Calculated properties

a photodiode's simulation (drift-diffusion, with HSE06's gap and AMSET on r2SCAN's bands) gives Sr2Bi2O7 (Imma) (wavelength: 430, thickness: 400, diameter: 20, bias: 0.8, gap: HSE06, bands: semilocal) a bandwidth (BW) as a photodiode of 7.64 GHz, a quantum efficiency under 430 nm illumination of 93 %, a product of 3 dB bandwidth and QE of 7.12 GHz and a photocurrent density at saturation of 2806.1 A/cm².